Calculated properties

At the HSEsol level, tetragonal scheelite BiVO4 shows a lowest optical phonon at the zone centre (negative if imaginary) of 51.22 cm⁻¹.
According to LDA, GaSnO2 (space group R-3m, No. 166) has a volume of 13.0 Å³ per atom.
At the HSE06 level, ZrTiTa4Mo6 (space group C2/m) (at 7.5 GPa) (remark: without LO-TO splitting) shows a top optical phonon of 265 cm⁻¹.
At the r2SCAN level, CdMgZnSSe2 (space group Cc, No. 9) (+0.75% [010] uniaxial strain) shows a longest distance from Zn to its first shell of neighbours of 2.472 Å and a mean transverse strain of -0.255 %.